gaseous bismuth trichloride (BiCl3), Bi atom (bonded to 3 Cl), free gas-phase molecule by PBEsol ΔSCF on r2SCAN+rVV10 geometries (remark: its lab check passed, but lacked some of these elements; its calibration, in a metal, may not carry over) -> E_B(Bi 4f7/2) (E_vac = 0, calibrated to one experimental line) 166.58 eV